Simulation summary

θ-Al<sub>2</sub>O<sub>3</sub>, Mg on the Al site (Mg<sub>Al</sub>), 6-fold O-coordinated Al site, mean distance 1.93 Å, total magnetic moment 2 μB for q = +1 and 1 μB for q = 0 / DFT-HSE06 / mass-weighted displacement ΔQ between charge states +1 and 0 1.58 amu^½ Å / largest single-atom relaxation between charge states +1 and 0 0.17 Å
HfO2 (space group Pca21), N on O's site, on the O site with 4 Hf neighbours at a mean 2.18 Å, net spin 1 μB at charge 0 and 0 μB at charge -1, in a metastable form at charge 0 / DFT-HSE06 / mass-weighted displacement ΔQ between charge states 0 and -1 3.33 amu^½ Å / largest single-atom relaxation between charge states 0 and -1 0.13 Å
4H-SiC (space group P63mc), Ga on Si's site next to a vacancy of Si, on the hexagonal site of Si and the hexagonal site of Si, net spin 1 μB at charge 0 and 2 μB at charge -1, in a metastable form at charge -1 / DFT-HSE06 (remark: the same atoms are lower as another defect; may be a broken-symmetry spin state; the spin is unsure; the pair isn't bound at some charges) / mass-weighted displacement ΔQ between charge states 0 and -1 0.90 amu^½ Å / largest single-atom relaxation between charge states 0 and -1 0.16 Å